DFT results

crystal; symmetry; system; theory; remark; result; lab value
Nb2W3; Fmmm; (010) surface, 6.8 Å film; PBE; -; density of states N(E) averaged over approximately EF ± 0.2 eV 1.055 states/eV per atom; -
B2 LiAg; -; -; r²SCAN+D3(BJ); -; "density of states N(E) averaged over approximately EF ± 0.2 eV 0.278 states/eV per atom; average vF 10.76 10⁵ m/s"; -
hexagonal MoSSe; P-6m2, hexagonal; substitutional vanadium on the Mo site (next to 6 S), 1-in-8 replacement; vdW-DF-cx; doubtful: it includes the strain energy of another functional's geometry; substitution energy E_sub -0.1 eV; -
GaAlAsSb; R3m; (11-20) surface, 4.1 Å film; LDA; -; EA 4.0 eV; -
monoclinic titanium niobium oxide TiNbO4; P21/c, monoclinic; -; PBE; -; shortest interatomic distance 2.000 Å; -
orthorhombic disilicon dinitride oxide; Cmc21, orthorhombic; neutral N vacancy defect (Vac_N), 30-atom cell, chemical potentials of the pure elements; LAK; doubtful: it includes the strain energy of another functional's geometry; formation energy 6.1 eV; -
orthorhombic scandium aluminum nitride ScAlN2; Pmmm, orthorhombic; neutral Al vacancy defect (Vac_Al), in-plane biaxial strain of +1.6%, (100) orientation (pseudocubic {110}), 64-atom simulation cell, elemental phases as reference; r²SCAN+D3(BJ); doubtful: it includes the strain energy of another functional's geometry; formation energy 6.0 eV; -
β-silicon nitride(0001) surface; -; 5.9 Å thin film; PBE; -; γ_surf 2.6 J/m²; Si3N4 (phase not stated): mean surface energy 1.8 J/m² (powder, clean, not oxidised)
HfTiGe2Si2; F222; (110) surface, 6.4 Å film; PBEsol; -; γ_surf 1.8 J/m²; -
monoclinic intermetallic Ag2CuSn; Pm, monoclinic; -; PBEsol; -; "density of states N(E) averaged over approximately EF ± 0.2 eV 0.272 states/eV per atom; G_Hill 29.23 GPa; VRH-averaged elastic modulus E 80.42 GPa; VRH Poisson's ratio 0.375; vL (polycrystal) 3.861 km/s; polycrystalline transverse sound velocity 1.724 km/s"; -
L10 NiPt(110) surface; -; 5.7 Å thin film; PBEsol; -; γ_surf 2.5 J/m²; -
Hf3InN4; Pm-3m; neutral In vacancy, 32-atom cell; PBEsol; -; "mean outward NN displacement Δr around the defect 0.035 Å; maximum host-atom displacement 0.080 Å"; -
monoclinic zirconium tetrachloride; P2/c, monoclinic; -; LDA; doubtful: it includes the strain energy of another functional's geometry; enthalpy of formation -2.0 eV/atom; formation enthalpy -981 kJ/mol (298 K)
monoclinic Sn2BiSb3Te8; Pm, monoclinic; -; rev-vdW-DF2; -; enthalpy of formation -0.2 eV/atom; -
rhombohedral cadmium zinc sulfide CdZn4S5; R3m, rhombohedral; -; MACE-MPA-0 (machine-learned potential); -; enthalpy of formation -0.8 eV/atom; -
InGaPSb; P3m1; (11-20) surface, 8.4 Å film; r2SCAN; -; valence band maximum below the vacuum level 5.0 eV; -
tetragonal LaZnSbO; P4/nmm, tetragonal; neutral Sb vacancy defect (Vac_Sb), periodic cell with 32 atoms; r2SCAN; -; "mean outward NN displacement Δr around the defect -0.336 Å; maximum host-atom displacement 0.337 Å"; -
antimony; -; (0001) thin film, around 15 Å in thickness; LDA; -; workfunction 4.5 eV; -
B6P; R-3m; neutral P-on-B antisite (next to 5 B and 1 P), 28-atom cell; r2SCAN; -; "mean outward NN displacement Δr around the defect 0.113 Å; maximum host-atom displacement 0.367 Å"; -
monoclinic Sb6SSe4Te4; Cm, monoclinic; -; LDA; -; calculated band gap 0.3 eV; -
PbNi3SnS2; R-3m; Ga substituting for Pb, 1 in 4; rev-vdW-DF2; doubtful; density of states N(E) averaged over approximately EF ± 0.4 eV 0.513 states/eV per atom; -
orthorhombic manganese ruthenium platinum phosphide Mn2RuPtP2(100) surface; Pmn21, orthorhombic; 5.4 Å thin film; r2SCAN; -; magnetization M 1.2 Bohr magnetons per atom; -
cubic copper(110) surface; Fm-3m, cubic; 7.6 Å thin film; revPBE; doubtful: it includes the strain energy of another functional's geometry; γ_surf 1.4 J/m²; Cu (Fm-3m): mean surface energy 1.725 J/m² (crystal-vapour)
monoclinic mercury phosphide HgP4(010) surface; P21/c, monoclinic; 10.4 Å thin film; HSE06@PBE; -; EA 4.2 eV; -
In4GaSb3P2; Imm2; -; PET-OMAD-S (machine-learned potential); -; average volume per atom 29 A^3/atom; -
orthorhombic intermetallic Ti2GaAl(110) surface; Pmmm, orthorhombic; 9.3 Å thin film; PBE; -; γ_surf 1.6 J/m²; -
rhombohedral magnesium cobalt oxide Mg4CoO5; R-3m, rhombohedral; substitutional N on the O site (N_O) (site 1 of 3), N doping level: 20%; PBE; -; "net spin magnetisation per cell 0.000 μ_B; largest on-site spin moment 0.000 μ_B"; -
rocksalt barium telluride; -; neutral Te vacancy defect (Vac_Te), periodic cell with 32 atoms; HSE06; -; "calculated largest energy gap near the Fermi level 1.176 eV; calculated ε(lowest unoccupied) − ε(highest occupied) 0.000 eV; net spin magnetisation per cell 2 μ_B; largest on-site spin moment 0.037 μ_B"; -
ZrTaTe4; P-3m1; -; rev-vdW-DF2; -; density of states N(E) averaged over approximately EF ± 0.4 eV 0.499 states/eV per atom; -
GeSi3C3Sn; R3m; (11-20) surface, 8.4 Å film; r2SCAN; doubtful: it includes the strain energy of another functional's geometry; γ_surf 1.0 J/m²; -
trigonal indium gallium sulfide In3GaS4; P3m1, trigonal; substitutional Sn on the In site (Sn_In) (site 1 of 3), 1-in-12 replacement; r²SCAN+rVV10; doubtful: it includes the strain energy of another functional's geometry; substitution energy E_sub 1.7 eV; -
orthorhombic Ga2PAs(100) surface; Pmn21, orthorhombic; 5.9 Å thin film; PBE; -; γ_surf 0.6 J/m²; -